GFN1-xTB (tight binding) gives Si₃GeSn₂ [Imm2] (+2% biaxial strain in (001), no Poisson relaxation) a strain energy of 9.321 meV/atom and a mean in-plane stress σ_∥ (positive = tensile) of 2.814 GPa.
SevenNet-l3i5 (machine-learned potential) predicts that stannite-type copper iron tin selenide (biaxial ε_∥ = +1%, (001) plane) has a strain energy of 0.849 meV/atom and a mean in-plane stress σ_∥ (positive = tensile) of 0.576 GPa.